{"compound": "the aqueous cleavage of the Ge-O bond of Ge(OH)F2-OSiH3 (a cluster model of SiGe's oxide) by F⁻", "system": "3 further explicit waters, etchant at 1 mol/L, associative path", "method": "r2SCAN-D4/SMD//B3LYP-D4", "remark": "this method missed its lab check; the change with temperature is unreliable", "log10 of the Eyring rate constant per bond (s⁻¹) at 80 °C and 1 M etchant": 8.9}
{"compound": "the aqueous cleavage of the In-O bond of In(OH)F(H2O)-OIn(OH)2(H2O) (a cluster model of In2O3) by water", "system": "3 further explicit waters, in pure water, hydrolysis", "method": "PBE0-D3(BJ)/SMD//B3LYP-D4", "remark": "this method missed its lab check; the change with temperature is unreliable; the metal has fewer neighbors than in many solids, so may react far more easily than its film; the metal may hold too few waters; ωB97M-V's barriers on metals are below measured ones; forms with a further bridge, which can be much lower, were left out", "decadic logarithm of the Eyring–Polanyi rate per bond in s⁻¹ at 80 °C in neat water": 8.3, "decadic logarithm of the Eyring–Polanyi rate per bond in s⁻¹ at 160 °C in neat water": 9.0}
{"compound": "aqueous-phase scission of the tantalum–oxygen bond in TaO(OH)2-OTaO(OH)2 (a molecular model for Ta2O5) by H3PO4", "system": "plus 2 explicit H2O, etchant conc. 1 M, route beginning with attachment of the incoming group to the metal", "method": "r2SCAN-D4/SMD//B3LYP-D4", "remark": "this method missed its lab check; the change with temperature is unreliable; a lower path may exist; the metal has fewer neighbors than in many solids, so may react far more easily than its film; the metal may hold too few waters; ωB97M-V's barriers on metals are below measured ones; forms with a further bridge, which can be much lower, were left out", "log10 of the Eyring rate constant per bond (s⁻¹) at 80 °C and 1 M etchant": 2.3, "log10 of the Eyring rate constant per bond (s⁻¹) at 160 °C and 1 M etchant": 4.3}
{"compound": "the aqueous cleavage of the Si-O bond of Si(GeH3)3-OH (a cluster model of SiGe) by HF2⁻", "system": "3 further explicit waters, etchant at 1 mol/L, associative path", "method": "r2SCAN-D4/SMD//B3LYP-D4", "remark": "this method missed its lab check; the change with temperature is unreliable", "log10 of the Eyring rate constant per bond (s⁻¹) at 80 °C and 1 M etchant": 4.4}
{"compound": "hydrolytic cleavage of the hafnium–oxygen bond of the HfO2 model compound HfF3-OHf(OH)3 by H2O in an aqueous medium", "system": "hydrolysis in pure H₂O, 3 explicit waters in addition to the reactants", "method": "r2SCAN-D4/SMD//B3LYP-D4", "remark": "this method missed its lab check; the change with temperature is unreliable; the metal has fewer neighbors than in many solids, so may react far more easily than its film; the metal may hold too few waters; ωB97M-V's barriers on metals are below measured ones; forms with a further bridge, which can be much lower, were left out", "decadic logarithm of the Eyring–Polanyi rate per bond in s⁻¹ at 80 °C in neat water": 4.1, "decadic logarithm of the Eyring–Polanyi rate per bond in s⁻¹ at 160 °C in neat water": 5.8}
{"compound": "Si–C cleavage reaction of SiF3-CH2SiH3 (a cluster modeling SiC or SiCO) with H3PO4 in water", "system": "3 extra explicit H2O, [etchant] = 1 M, associative pathway", "method": "PBE0-D3(BJ)/SMD//B3LYP-D4", "remark": "this method missed its lab check; the change with temperature is unreliable", "log10 of the Eyring rate constant per bond (s⁻¹) at 80 °C and 1 M etchant": -10.9, "log10 of the Eyring rate constant per bond (s⁻¹) at 160 °C and 1 M etchant": -8.5}
{"compound": "the aqueous oxidation of the Ge-H bond of GeH(GeH3)(OH)-H (a cluster model of germanium) by H2O2", "system": "3 further explicit waters, etchant at 1 mol/L, multistep oxidation", "method": "LC-ωPBE-D3(BJ)/SMD//B3LYP-D4", "remark": "this method missed its lab check; the change with temperature is unreliable; ωB97M-V's barriers for Ge and SiGe are far above those from measured etch rates", "log10 of the Eyring rate constant per bond (s⁻¹) at 80 °C and 1 M etchant": -14.6}
{"compound": "cleavage of Si-C in Si(OH)2F-CH2SiH3 by 2 HF (aq), cluster model of SiC or SiCO", "system": "explicit solvation by 3 extra waters, 1 molar etchant in preassociated form, associative channel", "method": "ωB97M-V/C-PCM//B3LYP-D4", "remark": "this method missed its lab check; the change with temperature is unreliable; B3LYP-D4 and ωB97M-V disagree, so the saddle may be misplaced", "log₁₀(k_TST/s⁻¹) per bond (80 °C, [preassociated etchant] = 1 M)": -10.0}
{"compound": "aqueous-phase scission of the germanium–selenium bond in GeH2(OH)-SeGeH3 (a molecular model for GeSe) by HF", "system": "3 extra explicit H2O, [etchant] = 1 M, associative pathway", "method": "PBE0-D3(BJ)/SMD//B3LYP-D4", "remark": "this method missed its lab check; the change with temperature is unreliable", "log10 of the Eyring rate constant per bond (s⁻¹) at 80 °C and 1 M etchant": 1.9}
{"compound": "aqueous-phase scission of the tungsten–oxygen bond in WO2(OH)-OWO2OH (a molecular model for WO3) by H3PO4", "system": "plus 4 explicit H2O, etchant conc. 1 M, route beginning with attachment of the incoming group to the metal", "method": "ωB97M-V/C-PCM//B3LYP-D4", "remark": "this method missed its lab check; the change with temperature is unreliable; B3LYP-D4 and ωB97M-V disagree, so the saddle may be misplaced; the metal has fewer neighbors than in many solids, so may react far more easily than its film; the metal may hold too few waters; ωB97M-V's barriers on metals are below measured ones; forms with a further bridge, which can be much lower, were left out", "log10 of the Eyring rate constant per bond (s⁻¹) at 80 °C and 1 M etchant": 0.1, "log10 of the Eyring rate constant per bond (s⁻¹) at 160 °C and 1 M etchant": 2.2}
{"compound": "Ti-N bond breaking by aqueous HF etchant on surface-oxidized Ti nitride (surface cluster model TiF3-NH2)", "system": "plus 3 explicit H2O, etchant conc. 1 M, route beginning with attachment of the incoming group to the metal", "method": "PBE0-D3(BJ)/SMD//B3LYP-D4", "remark": "this method missed its lab check; the change with temperature is unreliable; the metal has fewer neighbors than in many solids, so may react far more easily than its film; the metal may hold too few waters; ωB97M-V's barriers on metals are below measured ones", "log10 of the Eyring rate constant per bond (s⁻¹) at 80 °C and 1 M etchant": 3.8}
{"compound": "the aqueous cleavage of the Zr-N bond of ZrF3-NH2 (a cluster model of the oxidised surface of a nitride of Zr) by acid hydrolysis with H3O⁺", "system": "3 further explicit waters, etchant at 1 mol/L, hydrolysis", "method": "r2SCAN-D4/SMD//B3LYP-D4", "remark": "this method missed its lab check; the change with temperature is unreliable; the metal has fewer neighbors than in many solids, so may react far more easily than its film; the metal may hold too few waters; ωB97M-V's barriers on metals are below measured ones", "log10 of the Eyring rate constant per bond (s⁻¹) at 80 °C and 1 M etchant": 6.1, "log10 of the Eyring rate constant per bond (s⁻¹) at 160 °C and 1 M etchant": 7.5}
{"compound": "acidic Si–C hydrolysis (cluster: Si(OH)3-CH3, model for: low-k SiCOH, etchant: aq. H3O⁺)", "system": "without additional explicit water molecules, etchant 1 mol L⁻¹, direct path (no adduct)", "method": "DLPNO-CCSD(T)/CBS//B3LYP-D4 plus ωB97M-V/SMD solvation", "remark": "this method missed its lab check; the change with temperature is unreliable; a structure keeps a stray imaginary mode; with so few waters the barrier may be far off", "log10 of the Eyring rate constant per bond (s⁻¹) at 80 °C and 1 M etchant": -7.6, "log10 of the Eyring rate constant per bond (s⁻¹) at 160 °C and 1 M etchant": -4.9}
{"compound": "Si(OH)3-OH(aq) hydrolysis via Si–O scission", "system": "associative mechanism, in pure water, 2 extra water molecules treated explicitly", "method": "LC-ωPBE-D3(BJ)/SMD//B3LYP-D4", "remark": "this method missed its lab check; the change with temperature is unreliable", "decadic logarithm of the Eyring–Polanyi rate per bond in s⁻¹ at 80 °C in neat water": -3.0, "decadic logarithm of the Eyring–Polanyi rate per bond in s⁻¹ at 160 °C in neat water": -1.9}
{"compound": "the aqueous oxidation of the Si-Si bond of SiH(OSiH3)2-SiH3 (a cluster model of silicon's native oxide) by HO2⁻", "system": "3 further explicit waters, etchant at 1 mol/L, multistep oxidation", "method": "r2SCAN-D4/SMD//B3LYP-D4", "remark": "this method missed its lab check; the change with temperature is unreliable", "log10 of the Eyring rate constant per bond (s⁻¹) at 80 °C and 1 M etchant": 9.1}
{"compound": "aqueous Si(SiH3)3-H + H2O reaction (Si-H cleavage, Si cluster model)", "system": "associative mechanism, in pure water, 4 extra water molecules treated explicitly", "method": "ωB97M-V/C-PCM//B3LYP-D4", "remark": "this method missed its lab check; the change with temperature is unreliable", "decadic logarithm of the Eyring–Polanyi rate per bond in s⁻¹ at 80 °C in neat water": -9.6, "decadic logarithm of the Eyring–Polanyi rate per bond in s⁻¹ at 160 °C in neat water": -7.2}